Computed values

r2SCAN gives a neutral V(Pt) center (site 4 of 4) in Pt₉Sc₂Zn in P4/mmm, #123 (24-atom cell, μ_i = μ_i(pure element)) a ΔE_f of 1.49 eV.
WC predicts that a neutral V(O) center (site 4 of 4) in HfO₆Pb₂Ti in Cm, #8 (30-atom cell, μ_i = μ_i(pure element)) (remark: doubtful: it includes the strain energy of another functional's geometry) has a ΔE_f of 5.32 eV.
BEEF-vdW gives a neutral V(In) center in BiIn₂P in I4̄2d, #122 (32-atom cell, μ_i = μ_i(pure element)) (remark: doubtful: it includes the strain energy of another functional's geometry) a ΔE_f of 1.56 eV.
r2SCAN gives a neutral V(Ta) center (site 1 of 2) in C₃NbTaTi in P3m1, #156 (48-atom cell, μ_i = μ_i(pure element)) a ΔE_f of 5.55 eV.
SevenNet-0 (machine-learned potential) gives a neutral V(Au) center in AuIn₄IrSr₂ in Amm2, #38 (32-atom cell, μ_i = μ_i(pure element)) a ΔE_f of 1.11 eV.
MACE-MPA-0+D3(BJ) (machine-learned potential) gives a neutral O vacancy (site 3 of 5) in NaBaScSi2O7 in P21/m (24-atom cell, from the pure elements) a ΔE_f of 6.38 eV.
PBEsol gives a neutral V(Pt) center (site 2 of 3) in Al₃GaPt₄Sr₂ in P4̄m2, #115 (30-atom cell, μ_i = μ_i(pure element)) a ΔE_f of 1.82 eV.
MACE-MPA-0+D3(BJ) (machine-learned potential) predicts that a neutral V(Ba) center (site 2 of 2) in Ba₃HfO₉Ti₂ in P3̄m1, #164 (30-atom cell, μ_i = μ_i(pure element)) has a ΔE_f of 8.60 eV.
rMS-RPBEl predicts that a neutral Bᵢ center in magnesium boronitride in P6₃/m, #176 (28-atom cell, μ_i = μ_i(pure element)) has a ΔE_f of 3.88 eV.
PBEsol predicts that a neutral V(Nb) center in Mo₂NbW in P4/mmm, #123 (32-atom cell, μ_i = μ_i(pure element)) has a ΔE_f of 4.57 eV.
PBEsol gives a neutral Oᵢ center in sodium sulphite in P3̄, #147 (36-atom cell, μ_i = μ_i(pure element)) a ΔE_f of -2.50 eV.
PBEsol gives a neutral Nbᵢ center in NNbTa in P3̄m1, #164 (24-atom cell, μ_i = μ_i(pure element)) a ΔE_f of 8.98 eV.